DFT results

When KBiCu2S3 in P-1 is calculated with DFT-r2SCAN, the energy above hull is 35 meV/atom, the cohesive energy is 3.42 eV/atom, the density is 4.99 g/cm³ and the formation energy with spin-orbit coupling is -0.560 eV/atom. When BiCuNiS3 in #19 is calculated with DFT-r2SCAN, the elastic constant (C11) is 71.4 GPa, the elastic constant (C12) is 42.4 GPa, the elastic constant (C13) is 54.3 GPa, the elastic constant (C22) is 100 GPa, the elastic constant (C23) is 47.4 GPa and the elastic constant (C33) is 100 GPa. We ran DFT-r2SCAN on Mo2CoIr in #25 and found that its calculated band gap with spin-orbit coupling is 0.00 eV. When TiNb2C3 in #12 is calculated with DFT-r2SCAN, the plasma frequency is 5.67 eV, the rms Fermi velocity is 6.47 ×10⁵ m/s, the resistivity times mean free path is 10.3 ×10⁻¹⁶ Ω m², the lowest plasma frequency is 5.30 eV, the highest plasma frequency is 6.06 eV and the resistivity times mean free path along best axis is 9.11 ×10⁻¹⁶ Ω m². We ran DFT-r2SCAN on Ta2SnB in P63/mmc and found that its formation energy is -0.42 eV per atom. When MnSc2CrO6 in #14 is calculated with r²SCAN+U, the largest spin moment within a sphere is 3.32 μB, the mean spin splitting in the top 1 eV of filled states is 0.039 eV, the mean spin splitting in the bottom 1 eV of empty states is 0.005 eV and the best other order less best altermagnet is 2.4 meV per magnetic atom. When Th7Ni3 in P63mc is calculated with DFT-r2SCAN, the permittivity at 633 nm (ε1) is -19 and the permittivity at 633 nm (ε2) is 28. We ran DFT-r2SCAN on Ru5Pt7 in #8 and found that its calculated band gap is 0.00 eV. When C2H6TeI2 in C2/c is calculated with r²SCAN+rVV10, the gap slope with pressure is -314 meV/GPa, the calculated gap slope with log volume is 2.79 eV, the calculated least direct gap slope with log volume is 2.79 eV and the hydrostatic bulk modulus is 8.9 GPa. We ran DFT-r2SCAN on B2 LuIr in Pm-3m and found that its mean Bader charge (Lu) is 1.63 e and its mean Bader charge (Ir) is -1.63 e. We ran DFT-r2SCAN on La2TiZnSb2O2 in #115 and found that its nearest neighbours (La–O) is 2.40 Å, its nearest neighbours (Ti–Sb) is 2.75 Å and its nearest neighbours (Zn–Sb) is 2.75 Å. We ran DFT-r2SCAN on SrPt2InGe in #129 and found that its electrons per atom (filled shells, Pt 5d) is 9.1, its band centre from the Fermi level (filled shells, Pt 5d) is -3.47 eV, its electrons per atom (filled shells, In 5s) is 1.2, its band centre from the Fermi level (filled shells, In 5s) is -5.84 eV, its electrons per atom (filled shells, In 5p) is 2.2 and its band centre from the Fermi level (filled shells, In 5p) is -3.30 eV.